Simulation summary

Crystal & Symmetry & Case & Theory & Result \\
\hline
orthorhombic Mo$_3$Nb$_4$Ru & Pmmm, No. 47 & (001) face, NbRu-terminated, with NbMo beneath and, on the other side, NbMo-terminated, with NbMo and NbMo beneath & r2SCAN & mean E$_{surf}$ 2.65 J/m2; mean tensile surface stress averaged over in-plane directions 2.9 N/m \\
orthorhombic Ba$_2$PtZn$_3$ & Fmmm, No. 69 & (001) face, terminated by 2 Zn, with Pt beneath and, on the other side, terminated by 2 Ba, with 2 Zn beneath & r2SCAN & mean E$_{surf}$ 0.74 J/m2; mean tensile surface stress averaged over in-plane directions 0.5 N/m \\
rhombohedral AlAsCdSe & R3m, No. 160 & (10$\bar{1}$1) face, Se-terminated, with Al beneath and, on the other side, Cd-terminated, with As beneath & r²SCAN+rVV10 & mean E$_{surf}$ 0.91 J/m2; mean tensile surface stress averaged over in-plane directions 0.5 N/m \\
C3H6N7NaO2 & C2/c & (11-2) surface, ending in H (out of Na2H6) over H2O (out of CH2NO2), N (out of HN2), N, C (out of CN2), CN, 2 N (out of CN2), HN (out of HN2), CHNO2 (out of CH2NO2) and Na2H6 and, on the other side, ending in H (out of CH2NO2) over N (out of HN2), N, C (out of CN2), CN, 2 N (out of CN2), HN (out of HN2), CNO (out of CH2NO2), Na2H5 (out of Na2H6), CH2NO2, HN2, N, CN2, CN, CN, CN2, N, HN2, CH2NO2 and Na2H6 & r²SCAN+rVV10 & mean E$_{surf}$ 0.27 J/m2; filled surface-state level above E$_v$ 0.44 eV; mean tensile surface stress averaged over in-plane directions 0.1 N/m \\
rhombohedral Co$_3$Mn$_4$ & R$\bar{3}$, No. 148 & (10$\bar{1}$1) face, Mn-terminated, with Mn and Co beneath and, on the other side, Mn-terminated, with Co, Mn, Co and Mn beneath & r2SCAN & mean E$_{surf}$ 2.46 J/m2; mean tensile surface stress averaged over in-plane directions 0.5 N/m \\
tetragonal AgGe$_2$PdSr & I$\bar{4}$m2, No. 119 & (101) face, terminated by a half layer of Sr, with Pd beneath and, on the other side, terminated by a half layer of Sr, with Ag beneath & r2SCAN & mean E$_{surf}$ 0.94 J/m2; mean tensile surface stress averaged over in-plane directions 0.8 N/m \\
Ni4GeSi3 & P21/m & (001) surface, ending in Si over Ni, Ni, Si and Si and, on the other side, ending in Ge over Ni & r2SCAN & mean E$_{surf}$ 1.65 J/m2; mean tensile surface stress averaged over in-plane directions 0.8 N/m \\
cubic Ge$_6$Ir$_7$Sc$_4$ & Im$\bar{3}$m, No. 229 & (111) face, terminated by 3 Ge, with Sc$_4$Ir$_6$ beneath and, on the other side, Ir-terminated, with 3 Ge beneath & r2SCAN & mean E$_{surf}$ 1.84 J/m2; mean tensile surface stress averaged over in-plane directions 1.4 N/m \\
rhombohedral COTi$_2$ & R3m, No. 160 & (0001) face, O-terminated, with Ti beneath and, on the other side, Ti-terminated, with C beneath & r2SCAN & mean E$_{surf}$ 2.26 J/m2; mean tensile surface stress averaged over in-plane directions -1.8 N/m \\
ZnGeAs2 & R3m & (01-12) surface, ending in 2 As over Ge and, on the other side, ending in Zn over Ge & r2SCAN & mean E$_{surf}$ 0.66 J/m2; mean tensile surface stress averaged over in-plane directions 0.7 N/m \\
orthorhombic Mg$_2$RhZn & Cmcm, No. 63 & (001) face, Mg$_2$Rh-terminated, with Zn beneath and, on the other side, Zn-terminated, with Mg$_2$Rh beneath & r2SCAN & mean E$_{surf}$ 1.20 J/m2; mean tensile surface stress averaged over in-plane directions 1.0 N/m \\
orthorhombic AsBePSn & I2$_1$2$_1$2$_1$, No. 24 & (110) face, As-terminated, with BeSn beneath and, on the other side, P-terminated, with BeSn beneath & r2SCAN & mean E$_{surf}$ 0.90 J/m2; energy of the lowest unoccupied surface state below the CBM 0.45 eV; mean tensile surface stress averaged over in-plane directions 0.5 N/m \\
trigonal In$_3$N$_2$Y$_9$ & P$\bar{3}$m1, No. 164 & (10$\bar{1}$0) face, YIn-terminated, with 2 Y beneath and, on the other side, terminated by 2 Y, with YInN, 2 Y and YInN beneath & r2SCAN & mean E$_{surf}$ 1.16 J/m2; mean tensile surface stress averaged over in-plane directions 1.1 N/m \\
orthorhombic O$_7$SbSc$_3$ & C222$_1$, No. 20 & (110) face, terminated by a half layer of O, with O, O, 2 Sc, 2 Sc, O, O, 2 O and 2 O beneath and, on the other side, terminated by a half layer of O, with 2 O, O, Sc$_2$Sb$_2$, O, 2 O, 2 O and O beneath & r2SCAN & mean E$_{surf}$ 1.16 J/m2; energy of the lowest unoccupied surface state below the CBM 1.37 eV; mean tensile surface stress averaged over in-plane directions 2.5 N/m \\
tetragonal GeSe$_8$V$_4$ & I$\bar{4}$m2, No. 119 & (101) face, terminated by a half layer of V, with 2 Se beneath and, on the other side, terminated by a half layer of V, with Ge beneath & r2SCAN & mean E$_{surf}$ 0.62 J/m2; mean tensile surface stress averaged over in-plane directions 0.6 N/m \\
tetragonal Al$_8$Au$_4$SiSr & P4mm, No. 99 & (103) face, Al-terminated, with Al and Si beneath and, on the other side, Al-terminated, with Al and Au beneath & r2SCAN & mean E$_{surf}$ 1.10 J/m2; mean tensile surface stress averaged over in-plane directions 0.0 N/m \\